{"compound": "NbMo2O6", "space_group": "P42/mnm", "method": "r2SCAN", "ρ_calc [g/cc]": 6.11, "formation energy with respect to competing phases [meV per atom]": 54, "cohesion energy [eV/atom]": 6.16}
{"compound": "Ag₂CdSiTe₄", "space_group": "I-42m", "method": "r2SCAN+rVV10", "ρ_calc [g/cc]": 5.80, "formation energy with respect to competing phases [meV per atom]": 12, "cohesion energy [eV/atom]": 2.97}
{"compound": "Ta5N6", "space_group": "P63/mcm", "method": "PBEsol", "ρ_calc [g/cc]": 13.73, "total DOS at the Fermi energy [per eV per atom]": 0.36}
{"compound": "MgIn₂S₄ (magnesium indium sulfide)", "space_group": "Fd-3m", "experiment": "density = 4.132 g/cm³ (spinel, X-ray density)", "method": "r2SCAN", "ρ_calc [g/cc]": 4.04, "formation energy with respect to competing phases [meV per atom]": -10, "cohesion energy [eV/atom]": 3.65}
{"compound": "La₂Pd₃Al₂", "space_group": "Cmcm", "method": "r2SCAN", "ρ_calc [g/cc]": 7.22, "formation energy with respect to competing phases [meV per atom]": 3, "cohesion energy [eV/atom]": 4.79, "total DOS at the Fermi energy [per eV per atom]": 0.52}
{"compound": "B20 cobalt monogermanide", "system": "NM calculation", "experiment": "CoGe (Ni3Sn4 type, C2/m): density = 8.24 g/cm³ (pycnometric)", "method": "r2SCAN", "ρ_calc [g/cc]": 9.10, "cohesion energy [eV/atom]": 4.32, "total DOS at the Fermi energy [per eV per atom]": 0.23}
{"compound": "Ba2TmGaSe5", "space_group": "Cmc21", "method": "r2SCAN+rVV10", "ρ_calc [g/cc]": 5.84, "formation energy with respect to competing phases [meV per atom]": 7}
{"compound": "Tb₁₆AlP₁₅", "space_group": "Im-3m", "method": "PBEsol", "ρ_calc [g/cc]": 7.04, "formation energy with respect to competing phases [meV per atom]": 47, "total DOS at the Fermi energy [per eV per atom]": 0.44}
{"compound": "Zr3Tc2Ag", "space_group": "P4/mmm", "method": "r2SCAN", "ρ_calc [g/cc]": 8.57, "formation energy with respect to competing phases [meV per atom]": -39, "cohesion energy [eV/atom]": 5.76, "total DOS at the Fermi energy [per eV per atom]": 0.59}
{"compound": "YFe2Ga", "space_group": "Pmma", "method": "r2SCAN", "ρ_calc [g/cc]": 6.55, "formation energy with respect to competing phases [meV per atom]": 87, "cohesion energy [eV/atom]": 4.37, "total DOS at the Fermi energy [per eV per atom]": 0.53}
{"compound": "orthorhombic silicon diarsenide", "experiment": "density = 4.3 g/cm³", "method": "r2SCAN+D4", "ρ_calc [g/cc]": 4.20, "formation energy with respect to competing phases [meV per atom]": -30}
{"compound": "CrTeSe4", "space_group": "P2/m", "method": "vdW-DF-cx", "ρ_calc [g/cc]": 6.01, "formation energy with respect to competing phases [meV per atom]": 38, "total DOS at the Fermi energy [per eV per atom]": 0.31}
{"compound": "La₄Ti₃O₁₂", "space_group": "R-3", "method": "PBEsol", "ρ_calc [g/cc]": 6.46, "formation energy with respect to competing phases [meV per atom]": 10}
{"compound": "RbBa23Sr8O32", "space_group": "P4/mmm", "method": "r2SCAN0", "ρ_calc [g/cc]": 5.75, "formation energy with respect to competing phases [meV per atom]": 56}
{"compound": "BaLaAlO4", "space_group": "P212121", "method": "r2SCAN", "ρ_calc [g/cc]": 5.83, "formation energy with respect to competing phases [meV per atom]": -12, "cohesion energy [eV/atom]": 6.40}
{"compound": "Ti3PdZn2", "space_group": "P4mm", "method": "PBEsol", "ρ_calc [g/cc]": 6.98, "formation energy with respect to competing phases [meV per atom]": 14, "total DOS at the Fermi energy [per eV per atom]": 0.73}
{"compound": "CaV₃O₈", "space_group": "P2₁/m", "method": "r2SCAN+U", "ρ_calc [g/cc]": 3.53, "formation energy with respect to competing phases [meV per atom]": 21}
{"compound": "Zr₄CdC₃", "space_group": "P6₃/mmc", "method": "r2SCAN", "ρ_calc [g/cc]": 6.76, "formation energy with respect to competing phases [meV per atom]": 8, "cohesion energy [eV/atom]": 6.67, "total DOS at the Fermi energy [per eV per atom]": 0.25}
{"compound": "Ca2Ag2Al", "space_group": "Immm", "method": "r2SCAN", "ρ_calc [g/cc]": 4.48, "formation energy with respect to competing phases [meV per atom]": -8, "cohesion energy [eV/atom]": 3.04, "total DOS at the Fermi energy [per eV per atom]": 0.40}
{"compound": "ordered Cd₀.₇₅Zn₀.₂₅Te", "space_group": "P-43m", "method": "r2SCAN+rVV10", "ρ_calc [g/cc]": 5.77, "formation energy with respect to competing phases [meV per atom]": 8, "cohesion energy [eV/atom]": 2.47}
{"compound": "IrNb₁₅N₁₆", "space_group": "Fmm2", "system": "NM calculation", "method": "r2SCAN", "ρ_calc [g/cc]": 8.74, "cohesion energy [eV/atom]": 6.78, "total DOS at the Fermi energy [per eV per atom]": 0.215}
{"compound": "Zr3C2", "space_group": "P-3m1", "method": "r2SCAN", "ρ_calc [g/cc]": 6.28, "cohesion energy [eV/atom]": 7.31, "total DOS at the Fermi energy [per eV per atom]": 0.378}
{"compound": "α-tetraarsenic tetrasulfide", "experiment": "density = 3.48 g/cm³ (realgar, mineral specific gravity)", "method": "r2SCAN+rVV10", "ρ_calc [g/cc]": 3.55, "formation energy with respect to competing phases [meV per atom]": -11, "cohesion energy [eV/atom]": 3.23}
{"compound": "Lu₄GaS₃", "space_group": "I4/mmm", "method": "r2SCAN+rVV10", "ρ_calc [g/cc]": 8.84, "formation energy with respect to competing phases [meV per atom]": -8, "cohesion energy [eV/atom]": 5.64, "total DOS at the Fermi energy [per eV per atom]": 0.20}